We ran PBEsol on Ni₂PdPt₂Fe₅ (P4/mmm) and found that its volume is 12.4 Å³/atom.
When SnCd₅S₅Se (P3m1) is calculated with MACE-MPA-0 (machine-learned potential), the shear modulus (Hill average) is 26.28 GPa, the Young's modulus (Hill average) is 69.55 GPa, the elastic constant C11 is 97.00 GPa, the elastic constant C12 is 48.71 GPa, the elastic constant C13 is 49.19 GPa and the elastic constant C33 is 102.0 GPa.
We ran PBEsol on Ni₄MoHf₅ (P4/mmm) (remark: without LO-TO splitting) and found that its highest zone-center phonon frequency is 204 cm-1.
We ran MACE-MPA-0 (machine-learned potential) on IrNa₂Br₅ (P4/mmm) and found that its elastic constant C11 is 26.09 GPa, its elastic constant C12 is 0.11 GPa, its elastic constant C13 is 3.55 GPa, its elastic constant C33 is 60.91 GPa and its elastic constant C44 is -15.87 GPa.
We ran AM05 on CoGe₂ (P4₂/mnm) ((001) in-plane biaxial strain of +1%) and found that its volume is 16.4 Å³/atom.
We ran PBEsol on SnInAu₆ (P6̄m2) and found that its density of states within about 0.2 eV of the Fermi level is 0.335 states/eV per atom.
We ran PBEsol on CuNiZrSi₂ (I4̄m2) and found that its lowest optical phonon at the zone centre (negative if imaginary) is 165.3 cm⁻¹.
When ZrPbO₃ (R3̄) (+0.5% [0001] uniaxial strain) is calculated with HSE06 (remark: doubtful: it relaxed to a cell whose proportions differ from the given one's by over 8%), the theoretical band gap is 4.03 eV.
We ran r2SCAN on Sr₃N₂ (C2/m) and found that its hole mass (harmonic mean over directions) is 1.459 m_e.
We ran LDA on NiCoCr₆Nb₂Ta₂ (P2/m) and found that its density of states within about 0.4 eV of the Fermi level is 1.271 states/eV per atom.
We ran vdW-DF2 on Mg4ZnSe5 (R3m) and found that its volume is 28.0 Å³/atom.
When PdCoAs (F4̄3m) is calculated with r2SCAN+rVV10 (remark: doubtful: it includes the strain energy of another functional's geometry), the energy relative to the P4/nmm structure is 241.2 meV/atom.
We ran r2SCAN on Pt₃Sr₄P (Pmm2) and found that its formation energy is -0.98 eV/atom.
We ran MACE-MPA-0 (machine-learned potential) on LaSeBr (Pnma) and found that its shear modulus (Hill average) is 12.86 GPa, its Young's modulus (Hill average) is 34.78 GPa, its Poisson's ratio (Hill average) is 0.352, its longitudinal speed of sound in a polycrystal is 3.086 km/s, its transverse speed of sound in a polycrystal is 1.475 km/s and its elastic Debye temperature is 162.9 K.
We ran PBEsol on ZrSc₂Cd (P4/mmm) (remark: doubtful) and found that its mean Fermi velocity is 2.319 10⁵ m/s.
We ran PBEsol on FeMgLiO₃ (Imm2) (-0.75% [001] uniaxial strain) (remark: doubtful: it relaxed to a cell whose proportions differ from the given one's by over 8%) and found that its net magnetic moment is 0.00 μB/atom.
We ran LDA on Ga₂SSe₂ (P3̄m1) and found that its density of states within about 0.2 eV of the Fermi level is 0.397 states/eV per atom, its shear modulus (Hill average) is 15.78 GPa, its Young's modulus (Hill average) is 42.02 GPa, its elastic constant C11 is 108.8 GPa, its elastic constant C12 is 45.86 GPa and its elastic constant C13 is 23.85 GPa.
When AlCo₂Fe₂ (R3̄m) is calculated with PBEsol, the net magnetic moment is 1.48 μB/atom.
When Al₁₂Mn (Im3̄) is calculated with HSEsol, the density of states within about 0.4 eV of the Fermi level is 0.201 states/eV per atom.
We ran PBEsol on FeCuP₂ (P2₁/m) and found that its volume is 12.1 Å³/atom.
We ran PET-OMat-S (machine-learned potential) on NiRh₂ (P3̄m1) and found that its elastic constant C44 is 108.5 GPa, its Poisson's ratio (Hill average) is 0.271, its longitudinal speed of sound in a polycrystal is 5.862 km/s, its transverse speed of sound in a polycrystal is 3.287 km/s and its elastic Debye temperature is 461.8 K.
We ran HSE06 on WHgO₄ (Cmcm) (remark: doubtful: two programs disagree under PBEsol) and found that its energy relative to the I41/a structure is 6.63 meV/atom.
When SrPtGa2Si (I4mm) (at 7.5 GPa) is calculated with LDA, the density of states within about 0.2 eV of the Fermi level is 0.379 states/eV per atom.
We ran PBEsol on Al₃Ga₅Sb₆As₂ (Cm) and found that its volume is 27.1 Å³/atom.
We ran PBEsol on Ti₅C₄ (I4/m) and found that its density is 4.790 g/cm³, its mean distance to the nearest neighbour is 2.062 Å, its lattice constant a is 6.823 Å, its lattice constant c is 4.280 Å and its mean distance from the C site to its 6 nearest neighbours is 2.136 Å.
We ran r2SCAN on MgGa2O4 (Pnma) and found that its volume is 9.5 Å³/atom.
We ran HSE06 on Al7InAs8 (P-3m1) (on the lattice of Al7InP8) and found that its theoretical band gap is 0.00 eV.
We ran AM05 on Fe₂YGeP (I4mm) (-2.4% [110] uniaxial strain) and found that its density of states within about 0.2 eV of the Fermi level is 0.625 states/eV per atom.
We ran LDA on Hg₃Mn₂Hf (P4/mmm) and found that its theoretical band gap is 0.00 eV.
When AuNi₃Nb₈ (C2/m) is calculated with HSE06, the volume is 15.8 Å³/atom.
When Sn₂Au₃Ag₃ (R3m) is calculated with r2SCAN, the volume is 19.3 Å³/atom.
When ZrLiCsF₆ (P312) ((0001) in-plane biaxial strain of -3%) is calculated with revTPSS, the hole mass (harmonic mean over directions) is 2.363 m_e.